| compound | space group | case | theory | result | expt. |
|---|---|---|---|---|---|
| cubic strontium monoaluminate | No. 227 | - | r2SCAN | formation energy -3.00 eV per atom | SrAl2O4 (P21): formation enthalpy -554.98 kcal/mol (298 K) |
| tetragonal Re2Fe | No. 139 | - | r2SCAN | largest atomic moment 2.91 μB; magnetisation 0.93 T; size of the spin polarisation at Fermi level 5 %; lead of parallel spins over the best other order 6 meV per magnetic atom | - |
| Cu3GaAl10O18 | C2/m | - | r2SCAN | magnetic moment 0.00 μB per atom | - |
| NaBaScWO6 | F-43m | (100) surface | r2SCAN | ionization energy 4.73 eV | - |